Simulation summary

1. cubic ScAl (Pm-3m), Ar at an interstitial site (Ar_i), most stable site, Ar next to 2 Al and 4 Sc, host Al displaced off the lattice sites, Ar taken from Ar gas: RPBE on rescaled r2SCAN geometries (remark: not checked against measurements) solution energy without ZPE correction 7.60 eV, solution energy including r2SCAN zero-point energy 7.64 eV
2. amorphous ternary oxide containing indium and zinc in a mole ratio of 2 to 1, In atom (neighbours O at 2.05, 2.12, 2.14, 2.27 and 2.45 Å; H at 1.87 Å; nearest metal Zn at 3.25 Å; 1.87 Å from the defect) at an O vacancy holding two H (charge +2; as one H on metal and a hydroxyl; the missing O was bonded to 4 In; nearest metals In at 1.9 Å, In at 2.0 Å, In at 2.4 Å, In at 2.6 Å and In at 3.3 Å): r2SCAN (remark: such values missed their lab check, which had only other elements; a learned potential made the glass; includes a lasting rearrangement of the glass) ¹¹⁵In nuclear quadrupole coupling constant (C_Q) -218 MHz, electric field gradient asymmetry parameter 0.42
3. reaction Ti(N(CH3)2)2Cl2(g) + 4 SiH4(g) → TiSi2(s) + 2 CH3NCH2(g) + 2 SiH3Cl(g) + 6 H2(g): CCSD(T) with measured sublimation enthalpies and rev-vdW-DF2's formation energy of the solid change in enthalpy on reaction, ΔH, at 298 K 1.87 eV
4. AlN (aluminum nitride), O-O pair (ON–ON), charge -1, spin 1/2, about C1 symmetry, nucleus: Al with 1 O at 1.91 Å and 3 N at 1.93 to 1.98 Å, with the most spin: r2SCAN on HSE06 geometries (remark: this charge is never the stable one) quadrupole coupling constant CQ(²⁷Al) -2.69 MHz, net unpaired spin inside the atomic Voronoi polyhedron 0.191 electrons
5. reaction Si3H8* → SiH3SiHSiH3* + H* on Si-terminated CoSi2(111) precovered with 3.6 CO per nm², 1.12 nm² cell: harmonic transition-state theory on RPBE//rev-vdW-DF2 (remark: any barrier to entering the layer is left out) decadic logarithm of the reactive sticking coefficient at 300 °C in the absence of blocking by the layer -14.5
6. loss of one N atom from adsorbed CH3N to the Si/Ti-terminated Ti5Si3(0001) surface, leaving CH3* and N*: harmonic transition-state theory on r2SCAN+rVV10//rev-vdW-DF2 (remark: the same calculation in rev-vdW-DF2 missed its lab check on barriers; run without spin, with rev-vdW-DF2's change with spin added; the program warned about an electronic state; an adsorbed atom has sunk below the surface) log10 of the reverse rate coefficient in s⁻¹ per surface site at 300 °C, for unit coverages of the reacting species -25.1
7. HfO2/SiO2 on Si(110), O atom (bonded to 2 Si at 1.63 to 1.64 Å with an angle of 136°; 5.8 Å from the defect's centre; 1.5 Å into the amorphous SiO2 from the SiO2/HfO2 interface nearest the channel's lower face) at interstitial H (charge +1; 0.2 Å into the amorphous SiO2 from the SiO2/HfO2 interface nearest the channel's lower face) in a stack: HSE06 ΔSCF (remark: atoms' shifts narrowly missed their lab check; one small model of the interface) O 1s XPS chemical shift from the mean line inside the amorphous SiO2 on the top face of the channel in the defect-free stack 0.25 eV
8. CdTe (cadmium telluride), Te vacancy defect (VTe), net spin 1 μB at charge +1 and 0 μB at charge 0: r2SCAN (remark: one charge is never the lowest (negative U); such values missed their lab check) relaxation energy in charge state 0, from the equilibrium geometry of charge state +1 1.16 eV